crystal & system & method & remark & result \\
\hline
amorphous InGaZnO4 of low density (5.53 g/cm³) & In atom (bonded to 5 O; to 6 O without the defect; 2.51 Å from the defect) at an O vacancy holding one H (charge +1; as H on metal; the missing O was bonded to 4 In; nearest metals In at 2.2 Å, In at 2.3 Å, In at 2.5 Å, In at 2.5 Å and Ga at 3.5 Å) & DFT-r2SCAN & such values missed their lab check, which had only other elements; a learned potential made the glass & quadrupole coupling C_Q of ¹¹⁵In 245 MHz; field-gradient asymmetry η 0.81 \\
In$_2$O$_3$ (amorphous) & In atom (bonded to 5 O at 2.01 to 2.38 Å), melt-quench model no. 4, without defects & DFT-r2SCAN & such values missed their lab check, which had only other elements; a learned potential made the glass & quadrupole coupling C_Q of ¹¹⁵In -258 MHz; field-gradient asymmetry η 0.47 \\
In-Ga-Zn oxide (amorphous, 2:2:1 metal atomic ratio) & In atom (bonded to 6 O; 4.00 Å from the defect) at interstitial H (charge -1; as H on metal; nearest metals Ga at 1.6 Å, In at 2.7 Å, Zn at 2.8 Å, In at 3.1 Å and Ga at 3.5 Å) & HSE06 on r2SCAN geometries & such values missed their lab check, which had only other elements; a learned potential made the glass; usually not the lowest form at this charge; includes a lasting rearrangement of the glass & quadrupole coupling C_Q of ¹¹⁵In 257 MHz \\
amorphous indium zinc oxide with an atomic In:Zn ratio of 5:1 & In atom (bonded to 5 O; to 6 O without the defect; 3.14 Å from the defect) at interstitial H (charge -1; as a hydroxyl; nearest metals In at 2.4 Å, In at 2.6 Å, In at 2.6 Å, In at 2.9 Å and In at 3.0 Å) & DFT-r2SCAN & such values missed their lab check, which had only other elements; a learned potential made the glass; it may ionize in a larger cell; metals trap two of the electrons, and in HSE06 such forms are almost never as stable as charge +1; includes a lasting rearrangement of the glass & quadrupole coupling C_Q of ¹¹⁵In 299 MHz; field-gradient asymmetry η 0.22 \\